First-principles data

Ga$_4$Te$_3$S in Cm
functional: r2SCAN+D3(BJ)
formation energy: -0.48 eV per atom